* BaSnO3 (barium tin oxide) in Cmcm, #63: DFT-HSE06 theoretical bandgap 3.6 eV; vs experiment: BaSnO3 (phase not stated): band gap = 2.99 eV (single crystal, 297 K, indirect, undoped, extrapolated absorption edge, optical absorption)
* NiWO4 in P-1: DFT-HSE06 (remark: not the ground state) theoretical bandgap 3.6 eV; vs experiment: NiWO4 (wolframite, P2/c): band gap = 2.97 eV
* MnPd2In in Fm-3m, +1.5% biaxial strain in the (001) plane, other dimensions held: DFT-r2SCAN theoretical bandgap 0.0 eV
* ZrMoSi2 in Pmc2_1, #26: DFT-HSE06 theoretical bandgap 0.0 eV
* ordered Zn0.25Cd0.75Te in Pmm2, #25: DFT-HSE06 theoretical bandgap 1.6 eV
* ZrSn2S3Se3 in P3m1, #156: DD-r2SCANH theoretical bandgap 1.5 eV
* NbGa in Cmcm, #63, biaxially strained by -1.5% in the (010) plane: HSEsol theoretical bandgap 0.0 eV
* CaRhO6Br in P312, #149: DFT-r2SCAN theoretical bandgap 0.9 eV